| formula | space group | system | functional | theoretical VBM–CBM gap [eV] | observed |
|---|---|---|---|---|---|
| SrCaAg2AsP | P3m1 | superlattice with 1/1 periodicity | r2SCAN meta-GGA | 0.31 | - |
| HfMn2Co2Zn | P-4m2 | superlattice with 2/2 periodicity | HSE03 | 0.00 | - |
| Cu3FeS4 | P-43m | - | DFT-LDA | 0.00 | - |
| BaCaZn2Bi2H2 | Pm | 2 + 2 superlattice | HSE06 hybrid DFT | 1.02 | - |
| Sr2Ag4ZnGe3 | P-4m2 | - | HSE06 hybrid DFT | 0.00 | - |
| In4SeS | R-3m | superlattice with 2/2 periodicity | HISS | 0.00 | - |
| ZrNb2N | P4/nmm | - | r²SCAN+SOC | 0.00 | - |
| Li3AgH4Se4 | P2 | - | HSEsol | 3.12 | - |
| orthorhombic Ga2Se3 | - | - | WC | 0.49 | Ga2Se3 (phase not stated): band gap = 1.9 eV |
| AgAl2S3Br | Cm | - | AM05 | 2.29 | - |
| InP | P42/mnm | - | DFT (PBEsol) | 0.72 | InP (phase not stated): band gap = 1.35 eV (direct, unstrained) |
| Ta2Zn3Pt3 | Pmc21 | 2 + 2 superlattice | r2SCAN meta-GGA | 0.00 | - |
| Hf2Zr2RuRh3 | Amm2 | 1 + 1 superlattice | DFT-LDA | 0.00 | - |
| AlAs | P42/mnm | - | HSE06 hybrid DFT | 2.07 | AlAs (F-43m): band gap = 2.16 eV (298 K) |
| TiPd2 | I4/mmm | - | DFT (PBEsol) | 0.00 | - |
| TaNbS4 | P-3m1 | 2 + 2 superlattice | r2SCAN meta-GGA | 0.00 | - |